formula; symmetry; case; theory; result
CsSiP2O7F; P2_1, No. 4; tin replacing phosphorus (SnP) (site 2 of 2), 1/8 substitution; DD-RSH-CAM; "computed E_gap (HOMO-LUMO) 6.548 eV; total magnetization of the cell 1 μ_B; largest single-site spin moment (m_max) 0.890 μ_B"
Ga2B5P6Sb; R3m; -; optPBE-vdW; computed E_gap (HOMO-LUMO) 0.131 eV